Computed values

| compound | case | functional | remark | molecular adsorption energy (negative if bound) [eV] |
|---|---|---|---|---|
| methylated amorphous SiO2 (a model of SiOCH), with 2.8 Si-CH3 and 1.4 OH per nm² | pyrrole adsorbed, 1.45 nm² cell | r2SCAN+rVV10 | not checked against measurements; one patch of a glass that a learned potential made; the slab may have a lower form | -0.69 |